Computed values

* AgNb(PO4)2 (space group C2/m), electrons: HSE06+SOC thermopower at 900 K for a doping level of 1e+18 cm⁻³ -760 μV/K, thermopower at 900 K for a doping level of 1e+19 cm⁻³ -562 μV/K, thermopower at 900 K for a doping level of 1e+20 cm⁻³ -365 μV/K, thermopower at 900 K for a doping level of 1e+21 cm⁻³ -173 μV/K
* F3La (space group #185), electron transport: r2SCAN+SOC (remark: The electrons are so heavy that they may hop rather than move in bands, which the calculation assumes) thermopower at 900 K for a doping level of 1e+18 cm⁻³ -934 μV/K, thermopower at 900 K for a doping level of 1e+19 cm⁻³ -736 μV/K, thermopower at 900 K for a doping level of 1e+20 cm⁻³ -537 μV/K, thermopower at 900 K for a doping level of 1e+21 cm⁻³ -338 μV/K
* high-temperature GeS2, electron transport: HSE06 hybrid DFT thermopower at 900 K for a doping level of 1e+18 cm⁻³ -645 μV/K, thermopower at 900 K for a doping level of 1e+19 cm⁻³ -446 μV/K, thermopower at 900 K for a doping level of 1e+20 cm⁻³ -249 μV/K, thermopower at 900 K for a doping level of 1e+21 cm⁻³ -77 μV/K
* ordered AgIn0.5Ga0.5Te2 (space group #121), p-type conduction: HSE06+SOC thermopower at 900 K for a doping level of 1e+18 cm⁻³ -30 μV/K, thermopower at 900 K for a doping level of 1e+19 cm⁻³ 365 μV/K, thermopower at 900 K for a doping level of 1e+20 cm⁻³ 222 μV/K, thermopower at 900 K for a doping level of 1e+21 cm⁻³ 96 μV/K
* hexagonal YGaO3 (space group P63cm), holes: r2SCAN+SOC thermopower at 900 K for a doping level of 1e+18 cm⁻³ 892 μV/K, thermopower at 900 K for a doping level of 1e+19 cm⁻³ 693 μV/K, thermopower at 900 K for a doping level of 1e+20 cm⁻³ 495 μV/K, thermopower at 900 K for a doping level of 1e+21 cm⁻³ 296 μV/K
* Ge2P2S6 (space group #7), electron transport: r2SCAN+SOC thermopower at 900 K for a doping level of 1e+18 cm⁻³ -671 μV/K, thermopower at 900 K for a doping level of 1e+19 cm⁻³ -473 μV/K, thermopower at 900 K for a doping level of 1e+20 cm⁻³ -277 μV/K, thermopower at 900 K for a doping level of 1e+21 cm⁻³ -101 μV/K
* Ca2BiSbO6 (space group R3), electrons: HSE06+SOC thermopower at 900 K for a doping level of 1e+18 cm⁻³ -720 μV/K, thermopower at 900 K for a doping level of 1e+19 cm⁻³ -522 μV/K, thermopower at 900 K for a doping level of 1e+20 cm⁻³ -326 μV/K, thermopower at 900 K for a doping level of 1e+21 cm⁻³ -143 μV/K
* GeN5TaY2 (space group #36), p-type conduction: r2SCAN+SOC (remark: The undoped crystal's own electrons and holes change the coefficient by 10 μV/K or more up to 10¹⁸ per cm³ at 600 K and up to 10¹⁹ at 900 K, and the second set's often at heavier doping and lower temperature too. Those values, of which some even have their sign reversed, hang on the gap, and on giving electrons and holes the same relaxation time. r2SCAN usually makes a gap too narrow. HSE06 gives these bands a gap of 1.14 eV) thermopower at 900 K for a doping level of 1e+18 cm⁻³ -90 μV/K, thermopower at 900 K for a doping level of 1e+19 cm⁻³ 382 μV/K, thermopower at 900 K for a doping level of 1e+20 cm⁻³ 278 μV/K, thermopower at 900 K for a doping level of 1e+21 cm⁻³ 121 μV/K
* K2Sn(NH2)6 (space group R-3), holes: HSE06+SOC (remark: The holes are so heavy that they may hop rather than move in bands, which the calculation assumes) thermopower at 900 K for a doping level of 1e+18 cm⁻³ 831 μV/K, thermopower at 900 K for a doping level of 1e+19 cm⁻³ 633 μV/K, thermopower at 900 K for a doping level of 1e+20 cm⁻³ 434 μV/K, thermopower at 900 K for a doping level of 1e+21 cm⁻³ 233 μV/K
* cubic O3SnSr, p-type conduction: r2SCAN+SOC thermopower at 900 K for a doping level of 1e+18 cm⁻³ 842 μV/K, thermopower at 900 K for a doping level of 1e+19 cm⁻³ 644 μV/K, thermopower at 900 K for a doping level of 1e+20 cm⁻³ 446 μV/K, thermopower at 900 K for a doping level of 1e+21 cm⁻³ 249 μV/K
* BiO9Ta3 (space group #11), electron transport: r2SCAN+SOC thermopower at 900 K for a doping level of 1e+18 cm⁻³ -794 μV/K, thermopower at 900 K for a doping level of 1e+19 cm⁻³ -596 μV/K, thermopower at 900 K for a doping level of 1e+20 cm⁻³ -398 μV/K, thermopower at 900 K for a doping level of 1e+21 cm⁻³ -203 μV/K
* shirokshinite (K0.5Na0.5MgSi2O5F), electron transport: HSE06+SOC thermopower at 900 K for a doping level of 1e+18 cm⁻³ -546 μV/K, thermopower at 900 K for a doping level of 1e+19 cm⁻³ -349 μV/K, thermopower at 900 K for a doping level of 1e+20 cm⁻³ -164 μV/K